Computed values

crystal & symmetry & method & resistivity at 300 K [μΩ cm] \\
\hline
HfBeGe & P63/mmc & r2SCAN & 14.9 \\